DFT results

At the ωB97X-D3(BJ) level, gaseous BeF2⁺ (doublet, cation of: beryllium difluoride) shows a center-to-ligand Be-F separation of 1.436 angstrom and an angle F-Be-F of 96 °.
At the ωB97X-D3(BJ) level, gaseous BeF2⁻ (doublet, anion of: beryllium difluoride) (remark: the ion is at best metastable) shows a center-to-ligand Be-F separation of 1.441 angstrom and an angle F-Be-F of 132 °.